First-principles data

According to r2SCAN+rVV10, NaMn2GaSe4 in Pmn21 has a Bader volume averaged over Na sites of 10.1 Å^3, a Bader volume averaged over Mn sites of 15.6 Å^3, a Bader volume averaged over Ga sites of 14.4 Å^3 and a Bader volume averaged over Se sites of 37.4 Å^3. At the r2SCAN level, ordered Pd3In0.5Al0.5 in P4/mmm shows an electronic DOS at the Fermi energy of 0.74 per eV per atom. At the r2SCAN+U level, Co2FeF8 in Fmm2 shows a compression modulus of 119 GPa. According to r2SCAN, PdAs in P63/mmc has a cell volume per atom of 17.4 Å3/atom.